Calculated properties

Within r2SCAN, RbSbS3 (No. 4) is found to have a ρ_calc of 3.28 g cm⁻³, a decomposition energy (negative if stable) of 35 meV per atom and a cohesion energy of 3.09 eV per atom.

Within r2SCAN+rVV10, RbPb2BiSe4 (Pmm2) is found to have a ρ_calc of 7.00 g cm⁻³, a decomposition energy (negative if stable) of 114 meV per atom and a cohesion energy of 3.23 eV per atom.

Within r2SCAN+rVV10, InMg3LiO5 (No. 63) is found to have a ρ_calc of 4.68 g cm⁻³, a decomposition energy (negative if stable) of 30 meV per atom and a cohesion energy of 4.98 eV per atom.

Within r2SCAN+rVV10, InSbS (No. 156) is found to have a ρ_calc of 5.02 g cm⁻³ and a cohesion energy of 3.26 eV per atom.

Within r2SCAN, Ni4Co5 (No. 139) is found to have a ρ_calc of 9.22 g cm⁻³, a decomposition energy (negative if stable) of 24 meV per atom, a cohesion energy of 4.69 eV per atom and a total DOS at the Fermi energy of 0.87 per eV per atom.

Ga12Rb5Ge14As8 (No. 216) was studied in r2SCAN+rVV10, where its ρ_calc equals 5.04 g cm⁻³, its decomposition energy (negative if stable) equals 62 meV per atom, its cohesion energy equals 3.35 eV per atom and its total DOS at the Fermi energy equals 0.06 per eV per atom.

Nb3Bi2BaCsO12 (No. 155) was studied in r2SCAN, where its ρ_calc equals 5.54 g cm⁻³, its decomposition energy (negative if stable) equals 73 meV per atom and its cohesion energy equals 5.66 eV per atom.

Al5InMn4 (No. 129) was studied in r2SCAN, where its ρ_calc equals 4.95 g cm⁻³, its cohesion energy equals 3.54 eV per atom and its total DOS at the Fermi energy equals 0.417 per eV per atom.